Computed values

With rev-vdW-DF2, we obtain for MoH₂ on Mo(110) a net atoms-in-molecules (AIM) charge of the adsorbate of -0.55 e, a ΔΦ (after minus before adsorption) at one adsorbate per 1.12 nm² of -0.21 eV and a harmonic ν_max of the adsorbate of 1297 1/cm.
With rev-vdW-DF2, we obtain for cyclo-[C(C(CH)(CH₃))CHCHC(CH₃)(O)CHCH] on Ru(101̄1) a net atoms-in-molecules (AIM) charge of the adsorbate of -1.28 e, a ΔΦ (after minus before adsorption) at one adsorbate per 1.59 nm² of -0.87 eV and a harmonic ν_max of the adsorbate of 3034 1/cm.
With rev-vdW-DF2, we obtain for Ir(acac)(CO)2 adsorbed on Ir(111) precovered with 7.4 O per nm² (1.61 nm² cell, acac: acetylacetonate) a net atoms-in-molecules (AIM) charge of the adsorbate of 0.08 e, a ΔWF on adsorption of -0.87 eV and a harmonic ν_max of the adsorbate of 3119 1/cm.
With rev-vdW-DF2, we obtain for SiCl₂CH₂CHCH₂ adsorbed on the Co/Si-terminated CoSi₂(110) surface a net atoms-in-molecules (AIM) charge of the adsorbate of -1.24 e, a ΔΦ (after minus before adsorption) at one adsorbate per 1.21 nm² of 0.02 eV and a harmonic ν_max of the adsorbate of 2975 1/cm.
With rev-vdW-DF2, we obtain for Ti(CH3) adsorbed on N/Ti-terminated TiN(100) a net atoms-in-molecules (AIM) charge of the adsorbate of 0.25 e, a ΔΦ (after minus before adsorption) at one adsorbate per 1.07 nm² of -0.04 eV and a harmonic ν_max of the adsorbate of 3030 1/cm.
With r²SCAN+rVV10, we obtain for Cr(CO)6 adsorbed on α-quartz SiO2(0001) with 9.7 geminal silanols per nm² (coverage 0.70 per nm², intact) a net QTAIM charge of the adsorbate of -0.01 e and an E_vac(after adsorption) − E_vac(before adsorption) of -0.05 eV.
With rev-vdW-DF2, we obtain for Ti(CH3CH(CH3)O)2 adsorbed on Si-terminated C54-TiSi2(111) a net atoms-in-molecules (AIM) charge of the adsorbate of 0.28 e, a ΔΦ (after minus before adsorption) at one adsorbate per 1.36 nm² of -0.89 eV and a harmonic ν_max of the adsorbate of 3019 1/cm.
With rev-vdW-DF2, we obtain for TaH(CH₃)₃Cl/Al₃Ta(110) (Al-terminated) a net atoms-in-molecules (AIM) charge of the adsorbate of -1.84 e, a ΔΦ (after minus before adsorption) at one adsorbate per 1.4 nm² of -0.18 eV and a harmonic ν_max of the adsorbate of 3011 1/cm.
Calculations on adsorbed F₂ on β-Si₃N₄(0001) with surface densities of 6.0 nm⁻² OH and 6.0 nm⁻² NH (molecularly adsorbed at 0.67 per nm²) with r²SCAN+rVV10 (remark: the surface is metastable, as it has a lower form; at best metastable, as a reacted form is lower in r2SCAN+rVV10) yield a net QTAIM charge of the adsorbate of -0.06 e and an E_vac(after adsorption) − E_vac(before adsorption) of 0.04 eV.
With r²SCAN+rVV10, we obtain for SiH3(NMe2) adsorbed on hydroxylated hexagonal La2O3(0001), with 10.0 OH per nm² (molecularly adsorbed at 0.83 per nm²) (remark: one of several forms of this termination; the surface is metastable, as it has a lower form) a net QTAIM charge of the adsorbate of 0.04 e and an E_vac(after adsorption) − E_vac(before adsorption) of 0.67 eV.
With rev-vdW-DF2, we obtain for Al(N(CH3)2)(C2H5) adsorbed on Al/Sc-terminated Al3Sc(111) a net atoms-in-molecules (AIM) charge of the adsorbate of -0.02 e, a ΔΦ (after minus before adsorption) at one adsorbate per 1.16 nm² of -0.39 eV and a harmonic ν_max of the adsorbate of 2975 1/cm.
Calculations on Ni(CH3CH(CH3)NC(CH2)NCH(CH3)CH3) adsorbed on Si-terminated NiSi2(111) with rev-vdW-DF2 yield a net atoms-in-molecules (AIM) charge of the adsorbate of -1.34 e, a ΔΦ (after minus before adsorption) at one adsorbate per 1.54 nm² of -0.61 eV and a harmonic ν_max of the adsorbate of 3044 1/cm.